Calculated properties

[HSE06+D3] SiBiTe3 (space group P-31m), sheet, 1 layer: electron affinity = 3.7 eV
[r2SCAN+rVV10] BaBi2O6(10-11) slab (space group P-31m), 7.4 Å film: electron affinity = 5.0 eV
[hybrid DFT (HSE06)] AlSb(100) slab (space group P42/mnm), 11.2 Å film: electron affinity = 4.6 eV [measured: AlSb (zincblende, F-43m): electron affinity 3.6 eV (300 K)]
[HISS] C2ScSe2Y3(11-20) slab (space group P3m1), 9.1 Å film: electron affinity = 3.2 eV
[GAM] CdMgSe3Zn(10-10) slab (space group P63mc), 3.6 Å film: electron affinity = 3.5 eV
[r2SCAN+rVV10] CrF4Na2(010) slab (space group P21/c), 18.7 Å film: electron affinity = 1.0 eV
[SOGGA] ordered In0.5Ga0.5S0.5Te0.5, neutral Te vacancy in a sheet, 36-atom cell (remark: doubtful): electron affinity = 5.0 eV
[DFT (r2SCAN)] double perovskite Ba2INaO6(110) slab, 11.7 Å film: electron affinity = 2.9 eV
[DFT (r2SCAN)] ReO3-type CaF6Zr(001) slab, 8.5 Å film: electron affinity = 2.7 eV
[DFT (r2SCAN)] AgGaTe3Zn(010) slab (space group Cm), 10.8 Å film: electron affinity = 3.7 eV
[hybrid DFT (HSE06)] Ta3AsP2 (space group P-6m2), (11-20) surface, 6.6 Å film: electron affinity = 4.3 eV
[vdW-DF2] Cs2Se4TlV(100) slab (space group I-42m), 8.4 Å film: electron affinity = 3.9 eV